Q: What does r2SCAN with HSE06 band edges give for an interstitial H atom in cubic Dy2O3 (remark: a lower state may be missing; a charge may not be stable; the host's gap may be too narrow; 4f levels left out)?
A: The E(-1/+1) - E_VBM is 3.36 eV and the E_CBM - E(-1/+1) is 2.09 eV.

Task: estimate the DD-RSH-CAM result for Fe on the Ti site in tetragonal perovskite TiBaO3 (remark: the perfect host is probably unstable at 0 K; less sure for a partly filled d or f shell; a charge may not be stable; this method missed its lab check).
Answer: E(+1/+2) - E_VBM 0.67 eV, E_CBM - E(+1/+2) 3.67 eV, E(0/+1) - E_VBM 0.83 eV, E_CBM - E(0/+1) 3.52 eV, E(-1/0) - E_VBM 1.00 eV and E_CBM - E(-1/0) 3.34 eV

Task: estimate the DD-RSH-CAM result for Zn on the Si site in zincblende GeSi in No. 216 (remark: may be too deep).
Answer: E(-1/0) - E_VBM 0.36 eV, E_CBM - E(-1/0) 0.65 eV, E(-2/-1) - E_VBM 0.63 eV and E_CBM - E(-2/-1) 0.37 eV

Q: What does DFT-r2SCAN give for Au on Si's site next to interstitial H in diamond cubic Si in Fd-3m (net spin 1 μB at charge -1 and 0 μB at charge -2) (remark: one charge would lose its carrier to a band; this method missed its lab check)?
A: The E(-2/-1) - E_VBM is 0.82 eV and the E_CBM - E(-2/-1) is -0.05 eV.

Task: estimate the r2SCAN with HSE06 band edges + a polaron self-interaction correction result for Nb on the Si site in 3C-SiC (remark: less sure for a partly filled d or f shell).
Answer: E(0/+1) - E_VBM 2.05 eV and E_CBM - E(0/+1) 0.17 eV

Q: What does r2SCAN+rVV10 on r2SCAN geometries give for a single interstitial Mg atom in a-MgAl2O4 (mean over cells' lowest sites) (remark: not checked against measurements; a learned potential made the glass; charge or spin leaves the guest in some cells; a charge between them is left out, as it didn't stay on the guest)?
A: The E(0/+2) - E_VBM is 3.53 eV.

Q: What does HISS give for an interstitial Ag atom in m-HfO2 (net spin 0 μB at charge +1 and 1 μB at charge 0) (remark: one charge is never the lowest (negative U); this method missed its lab check)?
A: The E(0/+1) - E_VBM is 5.77 eV and the E_CBM - E(0/+1) is 0.81 eV.

Task: estimate the r2SCAN with HSE06 band edges result for B on the N site in Al7InN8 in No. 8 (an ordered alloy, on the 2a site with 4 Al neighbours at a mean 1.94 Å) (remark: the host's gap may be too narrow).
Answer: E(0/+1) - E_VBM 1.89 eV, E_CBM - E(0/+1) 2.64 eV, E(-1/0) - E_VBM 2.69 eV, E_CBM - E(-1/0) 1.84 eV, E(-2/-1) - E_VBM 3.54 eV and E_CBM - E(-2/-1) 0.99 eV

Q: What does dielectric-dependent range-separated hybrid r2SCAN give for an adatom of Bi on free-standing monolayer 1T-SnS2 (remark: such values missed their lab check)?
A: The E(+1/+2) - E_VBM is 1.11 eV, the E_CBM - E(+1/+2) is 2.47 eV and the position of the +2/+1 defect transition level relative to E_vac is -6.91 eV.

Q: What does dielectric-dependent range-separated hybrid r2SCAN give for Hf substitution at W paired with a neighbouring H adatom, free-standing 2D 2H-WSe2 (remark: the same atoms are lower as another defect; such values missed their lab check)?
A: The E(-1/0) - E_VBM is 0.94 eV, the E_CBM - E(-1/0) is 1.63 eV and the position of the 0/-1 defect transition level relative to E_vac is -4.82 eV.

Q: What does DD-RSH-CAM give for Si on the Be site in wurtzite BeO (remark: not converged with the cell's size; the host's gap may be too wide)?
A: The E(-4/-2) - E_VBM is 9.81 eV and the E_CBM - E(-4/-2) is 1.87 eV.

Task: estimate the r2SCAN with HSE06 band edges + a polaron self-interaction correction result for Ta on the Li site in ferroelectric NbLiO3 in No. 161 (remark: spin-orbit coupling matters here, and is left out; less sure for a partly filled d or f shell; a charge may not be stable; the host's gap is unsure).
Answer: E(+3/+4) - E_VBM 4.08 eV and E_CBM - E(+3/+4) 0.95 eV